- the transition state of the gas-phase protolysis HfH2(CH3O)2 + H2 → HfH3(CH3O) + CH3OH, singlet path: ωB97X-D3(BJ) breaking Hf–O bond length 2.13 Å, Mayer bond order for the Hf-O bond being cleaved 0.54, breaking H–H bond length 1.07 Å, H-H Mayer bond order (breaking bond) 0.43, forming Hf–H bond length 2.06 Å, MBO(Hf···H) for the bond being formed 0.49
- gas-phase reaction Hf(CH3O)(MeCp)2(CH3) + SiH(NH2)3 → HfH(MeCp)2(CH3) + Si(NH2)3(OCH3), second reactant: a molecular model of a hydride on nitride; surface modeled: silicon nitride: ωB97X-D3(BJ) Hf–O bond distance (reacting bond, first reactant) 1.95 Å, Mayer bond index for the Hf-O bond that reacts in the first reactant 1.03, q(Hf) (Hirshfeld, reactant 1) 0.56 e, d(Si–H) of the reacting bond in the second reactant 1.49 Å, MBO(Si–H) for the reacting bond in the second reactant 0.95, Hirshfeld charge of the silicon atom in the second reactant 0.42 e